Simulation summary

Task: estimate the RPBE result for the vacancy-N pair (V_Al–N_i) in tetragonal Al4Ca (I4/mmm) (vacancy on the 4e Al site, in a hole beside the vacant site) (remark: not checked against measurements).
Answer: formation energy relative to the most stable N site in the extreme Al-rich limit, where a native defect has zero formation energy 0.55 eV, formation energy relative to the most stable N site in the extreme Ca-rich limit, where a native defect has zero formation energy 0.00 eV and formation energy relative to the most stable N site, at the midpoint of the chemical potential range 0.23 eV